rMS-RPBEl predicts that the Vac_N⁰ defect (site 2 of 5) in rhombohedral Al3B2N5 [R3m, #160] (supercell size: 40 atoms) (remark: doubtful) has a net spin moment of the cell of 0.126 μB and a largest spin moment on one atom of 0.018 μB.